Simulation summary

compound & space group & method & result \\
\hline
GeMgN2 & #160 & PET-MAD-S 1.6 (machine-learned potential) & Voigt–Reuss–Hill shear modulus 81.42 GPa; Young's modulus (Voigt–Reuss–Hill average) 203.6 GPa; c11 272.8 GPa; c12 84.30 GPa; c13 46.83 GPa; c33 319.9 GPa \\
Bi2Ca2Cd & #36 & PET-OMat-S (machine-learned potential) & Voigt–Reuss–Hill shear modulus 17.01 GPa; Young's modulus (Voigt–Reuss–Hill average) 42.68 GPa; Voigt-Reuss-Hill Poisson ratio ν_VRH 0.255; longitudinal sound speed in the polycrystalline material 2.857 km s⁻¹; polycrystalline transverse sound velocity 1.638 km s⁻¹; θD^el 170.7 K \\
BaBi & #189 & PBEsol & Voigt–Reuss–Hill shear modulus 13.06 GPa; Young's modulus (Voigt–Reuss–Hill average) 33.99 GPa; c11 43.11 GPa; c12 25.53 GPa; c13 18.54 GPa; c33 45.21 GPa \\
ordered TiIn0.2Al0.8 & #123 & PET-MAD-S 1.6 (machine-learned potential) & Voigt–Reuss–Hill shear modulus 66.19 GPa; Young's modulus (Voigt–Reuss–Hill average) 165.1 GPa; c11 206.3 GPa; c12 38.25 GPa; c13 83.25 GPa; c33 158.7 GPa \\